Simulation summary

phonons alone in r²SCAN, at 300 K gives TiMo<sub>4</sub> (I4/m) (spin-orbit: if heavy) a phonon-limited electrical resistivity at room temperature of 7.68 μΩ cm and an electron mean free path at room temperature of 12.1 nm.
r²SCAN+rVV10 gives Fe<sub>13</sub>Ge<sub>2</sub> (P-1) a maximum local moment m<sub>max</sub> of 2.79 Bohr magnetons, a volume magnetization μ<sub>0M</sub> of 2.18 T, an unsigned degree of spin polarisation at E<sub>F</sub> of 30 % and a magnetic energy difference ΔE = E<sub>other</sub> − E<sub>FM</sub> (lowest-energy other order) of 77 meV per magnetic atom.
r2SCAN gives Ba3Lu2O7 (I4/mmm) a volume of 16.7 Å³/atom.
TASK predicts that Mg2Ga2Se5 (P-3m1) has a theoretical energy difference ΔE<sub>g</sub> between the smallest direct and fundamental band gaps in TASK of 0.00 eV.